First-principles data

## amorphous InGaZnO4 cooled from the melt at 3 K/ps, H atom (neighbours In at 1.90 Å (which has 5 O), Zn at 1.92 Å (4 O); nearest O at 2.67 and 2.79 Å) at interstitial H (charge -1; as H on metal; nearest metals In at 1.9 Å, Zn at 1.9 Å, Zn at 2.5 Å, In at 3.2 Å and In at 3.3 Å)
DFT-r2SCAN results
remark: such values missed their lab check, which had only other elements; a learned potential made the glass; usually not the lowest form at this charge; includes a lasting rearrangement of the glass
electric quadrupole coupling constant C_Q of the ²H nucleus: 0.045 MHz
EFG tensor asymmetry: 0.25